DFT results

| Crystal | Space group | Case | Theory | Remark | Result |
|---|---|---|---|---|---|
| intermetallic LaIn<sub>3</sub>(111) | #221 | 13.9 Å film | DFT-LDA | doubtful: it includes the strain energy of another functional's geometry | surface energy 0.89 J/m2 |
| Sn<sub>3</sub>Ge (tin germanide) | #115 | neutral Sn<sub>Ge</sub>, under -1.6% of biaxial strain in the (001) plane, 32-atom cell | r2SCAN meta-GGA | - | density of states within about 0.4 eV of the Fermi level 0.067 states/eV per atom |